Calculated properties

hybrid DFT (HSE06) gives TlCu2InCl6 (space group R-3) (at 4 GPa) a volumetric change of -15.62 %.

DFT-PBEsol predicts that orthorhombic ZrV2C2 (space group No. 71) has a lowest Γ-point phonon frequency excluding acoustic modes (imaginary reported as negative) of 187.5 cm^-1, a λ of 0.205 and an electronic MFP λe (T = 300 K) of 11.73 nm.